monoclinic Na3Ce2PrS6 (C2/m) by r2SCAN → Ce site magnetic moment without the 4f moments on Pr 0.99 μ_B